Calculated properties

chalcopyrite copper aluminum ditelluride, aluminum-site iron by the study of a defect (r²SCAN, against HSE06's band edges) → E_form (mid-gap Fermi level, growth conditions favoring the defect) 0.07 eV